Simulation summary

When the gas-phase reaction SnCl3(NiPr2) → SnHCl3 + iPrN=CMe2 is calculated with CCSD(T)//PBE0-D3(BJ) (remark: not checked against measurements), the activation enthalpy at 298 K (one step) is 211.8 kJ/mol. When the gas-phase reaction SiPh(OMe)3 + NH3 → SiPh(NH2)(OMe)2 + MeOH is calculated with ωB97M-V//PBE0-D3(BJ) in PySCF (remark: not checked against measurements; the barrier from the reactants' complex may be much higher), the activation enthalpy at 298 K (one step, from separated reactants) is 118.0 kJ/mol. We ran r2SCAN-D4//PBE0-D3(BJ) on the gas-phase reaction Ru(C2H5)Cp(CO)2 → RuHCp(CO)2 + C2H4 (remark: the same calculation in ωB97M-V missed its lab check on main-group barriers; a bond opens before this saddle, over an unknown barrier) and found that its activation enthalpy at 298 K (one step) is 194.1 kJ/mol. When the gas-phase reaction MoOF4 + Si(CH3)(OSiH3)3 → MoO(CH3)F3 + SiF(OSiH3)3 (second reactant: a molecular model of a methyl; surface modeled: a low-k organosilicate) is calculated with r2SCAN-D4//ωB97X-D3(BJ) (ωB97X-V for some structures) (remark: not checked against measurements; another of the model's groups binds in the highest saddle, which may lie too low), the activation enthalpy at 298 K (from separated reactants, singlet path) is 145.7 kJ/mol. When the gas-phase reaction SiH3(hmds) → SiH2 + SiMe3(NHSiMe3) (hmds: bis(trimethylsilyl)amido) is calculated with r2SCAN-D4//PBE0-D3(BJ) (remark: not checked against measurements; the saddle lies below the separated products), the activation enthalpy at 298 K (one step) is 275.9 kJ/mol. When the gas-phase reaction Si(CH3)3(NHSi(CH3)3) + SiCl(OSiH3)3 → SiCl(CH3)3 + Si(CH3)3(NHSi(OSiH3)3) (second reactant: a molecular model of a chloride; surface modeled: silica) is calculated with ωB97M-V//ωB97X-D3(BJ) (remark: not checked against measurements; part of the path wasn't followed, so the barrier may be higher), the activation enthalpy at 298 K (from separated reactants, singlet path) is 70.2 kJ/mol.